First-principles data

| Compound | Symmetry | Case | Theory | Remark | Conduction-band effective mass [m₀] |
|---|---|---|---|---|---|
| Gd2O2Se | P-3m1 | -1.2% uniaxial strain along [0001] | DFT-PBE | - | 1.63 |
| HfZr3O8 | Amm2 | - | rev-vdW-DF2 | - | 0.84 |
| PZT 50/50 (Pb₂ZrTiO₆) | P4/mmm, No. 123 | - | DFT-r2SCAN | doubtful | 0.82 |
| InScTe₃ | P3m1, No. 156 | - | DFT (LDA) | doubtful: the gap is so narrow that the bands may be inverted | 0.43 |
| BaZrO2Cl2 | P4mm | - | DFT-PBE | - | 0.75 |
| PbSi₅N₈ | F4̄3m, No. 216 | - | GFN1-xTB (tight binding) | - | 0.37 |
| SbBN₂ | P3̄m1, No. 164 | uniaxial [0001] strain of +1.5% | DFT (LDA) | doubtful | 0.90 |
| zinc-blende aluminum nitride | - | -1% (111) biaxial strain | GLLB-SC | - | 0.41 |
| Zn5S2Se2Te | Imm2 | - | GLLB-SC | - | 0.14 |
| CdSnSe₂ | - | nanosheet, +0.75% uniaxial strain along the shortest lattice vector | DFT-PBE | - | 0.34 |
| GeSiO₄ | P2₁/c, No. 14 | +2.4% (010) biaxial strain | DFT-PBE | - | 0.31 |
| cubic lanthanum aluminate | - | uniaxial [110] strain of +2% | DFT-PBE | - | 0.58 |